DFT results

When WRe2I9 (P21/m) is calculated with r2SCAN+rVV10, the bulk modulus is 16 GPa.

When ZnGa2SnN4 (I-42m) is calculated with r2SCAN meta-GGA, the density is 6.37 g/cm³, the energy above competing phases is 23 meV/atom and the cohesive energy is 4.04 eV/atom.

We ran r2SCAN meta-GGA on a (10-11) slab of SrZr2N3 (P63mc) and found that its surface energy is 1.49 J/m².

When Ca3HfSnO7 (Cc) is calculated with HSE06 hybrid DFT, the calculated least direct gap is 5.10 eV and the calculated band gap with spin-orbit coupling is 5.05 eV.

We ran r2SCAN meta-GGA on CsTi2W5Si14N28 (Pm) and found that its density is 4.86 g/cm³, its energy above competing phases is 33 meV/atom, its cohesive energy is 6.14 eV/atom and its states at Fermi level is 0.11 per eV per atom.

We ran BEEF-vdW, on RPBE's structures on a (010) slab of SrRh (Cmcm) (slab: large) and found that its adsorption energy of H by BEEF-vdW is -0.43 eV, its adsorption energy of CH3 by BEEF-vdW is 0.51 eV and its adsorption energy of H less that of CH3 by BEEF-vdW is -0.94 eV.

We ran r2SCAN meta-GGA on CsSc3Th2S6 (P-3m1) and found that its density is 5.69 g/cm³, its cohesive energy is 5.52 eV/atom and its states at Fermi level is 0.492 per eV per atom.

We ran a hydrogen-like model (on r2SCAN+rVV10's band mass) on H in an interstitial position in ordered RuSe1.5S0.5 (P21) (remark: a hydrogen-like estimate) and found that its defect's donor level, below the conduction-band bottom is 0.01 eV and its defect's deepest level, from the nearer band edge is 0.01 eV.

We ran r2SCANh on Ag15CuNbP15N32 (I-4) and found that its volume is 11.1 Å³ per atom.

When K2GaAlTe4 (I-42m) is calculated with r2SCAN+rVV10, the binding energy of a hydrogen-like donor is 58.6 meV, the orbital radius of a hydrogen-like donor is 13.5 Å and the static permittivity that screens a point charge is 9.2.

We ran r2SCAN meta-GGA on Ca12Hf5GeO24 (P2/m) and found that its energy of formation is -3.38 eV per atom.

We ran HSE06 hybrid DFT on SrAcAlTiO6 (F-43m) and found that its volume is 11.6 Å³ per atom.

When ScAg5 (P-62m) is calculated with r2SCAN meta-GGA, the energy of formation is -0.10 eV per atom.

We ran r2SCAN meta-GGA on KFe6Co6Ge6 (P-6) and found that its energy of formation is -0.02 eV per atom.

We ran r2SCAN meta-GGA on Mo3P4 (P63/mmc) and found that its energy of formation is -0.63 eV per atom.

We ran r2SCAN meta-GGA on Hf3Sn2N2 (R-3m) and found that its density is 11.63 g/cm³, its energy above competing phases is 109 meV/atom, its cohesive energy is 6.13 eV/atom and its states at Fermi level is 0.22 per eV per atom.